Computed values

At the MS-B86bl level, a substitutional Pt impurity at the Ge site in Hf4Co7Ge6 [#229] (1 out of 12) (remark: doubtful: it includes the strain energy of another functional's geometry) shows a substitution energy of 0.61 eV.
According to r2SCAN meta-GGA, a Fe5Rh(1 0 0) slab [#12] (film thickness 17.2 Å) has a WF of 3.71 eV.
At the MACE-MPA-0 (machine-learned potential) level, Mg2Zn3S4Se [Cm] shows a compression modulus of 61 GPa.
At the r2SCAN meta-GGA level, a neutral Al vacancy in RuCoNi2Al4 [#123] (32-atom host supercell, chemical potentials taken from the elemental phases) shows an energy of formation of 3.36 eV.
According to PBEsol+SOC, a Ti2PdCu2Zn2(10-11) slab [#166] (film thickness 3.6 Å) has a WF of 3.69 eV.
According to HSE06 hybrid DFT, a SrMnNiGe2(1 0 0) slab [#119] (film thickness 6.2 Å) (remark: doubtful) has a WF of 3.53 eV.
According to r²SCAN+SOC, a ScTa2Ru(1 0 0) slab [#71] (film thickness 9.5 Å) has a WF of 3.49 eV.
According to HSEsol, a CoCu2(11-20) slab [#187] (film thickness 7.4 Å) has a computed energy band gap of 0.00 eV.
At the DFT (PBEsol) level, an Au8Ga2Sb(1 1 0) slab [#12] (film thickness 7.5 Å) (remark: doubtful) shows a density of states within about 0.2 eV of the Fermi energy of 0.272 states/eV per atom.
At the DFT (PBEsol) level, a substitutional Si impurity at the Ge site in HfCoGe [#129] (1 out of 8) shows a substitution energy of -0.54 eV.
According to PET-MAD-S 1.6 (machine-learned potential), a Ca3YZr2N6(0 1 0) slab [#12] (film thickness 10.0 Å) has a surface energy σ of 2.17 J/m2.
According to DFT-LDA, a substitutional C impurity at the S site (2-fold site) in stibnite (diantimony trisulfide) (1 out of 24) has a maximum spin magnetic moment on a single atom of 0.021 μ_B.
According to HSE06+D3(BJ), a freestanding sheet of HfTaSe2Te2 [#8] (2L) has a density of states within about 0.2 eV of the Fermi energy of 0.375 states/eV per atom.
According to BLYP, a substitutional Sn impurity at the Al site in Mg2RhAl4Ge2 [#12] (1 out of 16) (remark: doubtful: it includes the strain energy of another functional's geometry) has a substitution energy of 1.64 eV.
According to r2SCAN meta-GGA, neutral antisite Zr on the In sublattice in Zr4InSiC2 [#187] (32-atom supercell) has a density of states within about 0.4 eV of the Fermi energy of 0.420 states/eV per atom.
According to SevenNet-0+D3(BJ) (machine-learned potential), Ba3SiS4O [R3m] has a Γ-point frequency of the computational cell's topmost phonon branch of 862.3 cm-1 and a mixing energy relative to Ba3SiO5 and Ba3SiS5 in the P-43m structure of -31.50 meV per atom.
According to r²SCAN+D3(BJ), a freestanding sheet of ScSCl [#59] (3L) has a cleavage energy of 0.26 J/m2.
According to DFT-LDA, a hexagonal close-packed elemental barium(0001) slab (film thickness 14.2 Å) has a surface energy σ of 0.41 J/m2.
At the r2SCAN meta-GGA level, TiNi6Ge6 [#191] shows a magnetic moment of 0.10 μB/atom.
At the PET-MAD-S 1.6 (machine-learned potential) level, a Zr4ZnGa(1 0 1) slab [#124] (film thickness 4.1 Å) shows a surface energy σ of 1.73 J/m2.
At the r2SCAN meta-GGA level, a neutral Mg vacancy in Mg2La3In4 [C2/m] (36-atom cell) shows a mean outward displacement of first-shell atoms from the defect site of -0.067 Å and a displacement d_max of the most displaced host atom of 0.683 Å.
At the r²SCAN+rVV10 level, Fe substituting for Si (site 1 of 2) in Y2Si2O7 [P21/m] (1 in 8) shows a net spin magnetization integrated over the cell of 4 μ_B and a maximum spin magnetic moment on a single atom of 2.953 μ_B.
At the r2SCAN meta-GGA level, Sr2YSbO6 [#148] shows a formation enthalpy of -2.94 eV atom⁻¹.
According to r2SCAN meta-GGA, Sc3InGa2Al4N10 [C2] has a V/N of 12.2 A^3/atom.